DFT results

Formula & Space group & Method & Result \\
\hline
MgSn2O2(PO4)2 & Fdd2 & r²SCAN & minimum P–O interatomic distance 1.53 Å; minimum Mg–O interatomic distance 1.93 Å; minimum Sn–O interatomic distance 1.95 Å \\
Ca5Al6O14 & Cmc21 & r²SCAN with spin–orbit coupling & valence-band spin splitting 1 meV; spin-splitting energy ΔE (CB) 0.00 meV \\
orthorhombic In$_2$CoMg & Cmcm, #63 & r²SCAN & bulk modulus B$_0$ 66 GPa \\
monoclinic CdTlRbI$_4$ & P2$_1$/m, #11 & r²SCAN+rVV10 & electric field gradient V$_{zz}$ at Rb -1.87 ×10²¹ V/m²; asymmetry parameter of the electric field gradient at Rb 0.64; Rb quadrupolar coupling magnitude 6.03 MHz; maximum rubidium nuclear quadrupole resonance (NQR) frequency 3.22 MHz; electric field gradient V$_{zz}$ at Tl -4.11 ×10²¹ V/m²; asymmetry parameter of the electric field gradient at Tl 0.74 \\